First-principles data

| crystal | symmetry | theory | incompressibility [GPa] |
|---|---|---|---|
| Mo2 Pt1 Ti3 | #123 | PET-OMat-S (machine-learned potential) | 175 |
| Pt1 Ru6 | #12 | PET-OMAD-S (machine-learned potential) | 317 |